DFT results

Crystal & Space group & Theory & Colour CIELAB (L*) & Colour CIELAB (a*) & Colour CIELAB (b*) & Colour CIELAB (C*) \\
\hline
La2 Ru1 Sr1 Y1 & P4/mmm & r²SCAN & 75 & -2 & -4 & 4 \\
NbMn2Ga5 & I4/mmm & r²SCAN & 78 & 1 & 1 & 1 \\
Ca1 Mg2 & Fd$\bar{3}$m & r²SCAN & 92 & -3 & 19 & 19 \\
Nb3AuZn & P213 & r²SCAN & 83 & 0.00 & 2 & 2 \\
Al2 La1 Ni1 Rh1 & P4/nmm & r²SCAN & 80 & -2 & 1 & 2 \\
Ta3Fe & Pm-3n & r²SCAN & 85 & 1 & 2 & 3 \\
Bi1 In7 & Fm$\bar{3}$m & r²SCAN & 94 & -1 & 1 & 1 \\
La4Ni3Sb8 & I-42m & r²SCAN+rVV10 & 71 & 2 & 3 & 4 \\
Al5 Bi1 Ca5 & P$\bar{6}$m2 & r²SCAN & 79 & 3 & -1 & 3 \\
Ag1 Au4 Pd4 & I4/mmm & r²SCAN & 81 & 1 & 5 & 5 \\
cubic CsAuCl$_{3}$ & - & r²SCAN+rVV10 & 36 & 51 & 16 & 53 \\
Ag1 Ca3 Pd3 & Cmcm & r²SCAN & 77 & -1 & 9 & 9 \\
Cr2 Fe1 Mn1 & F$\bar{4}$3m & r²SCAN & 78 & -1 & -2 & 2 \\
Ni2RuCu & P4/mmm & r²SCAN & 89 & -1 & 5 & 5 \\
Au1 Mg1 Pt1 Zn1 & F$\bar{4}$3m & r²SCAN & 82 & 11 & 0.00 & 11 \\
Ba6AsSe2Cl3 & C2/m & r²SCAN+rVV10 & 39 & -11 & -7 & 13 \\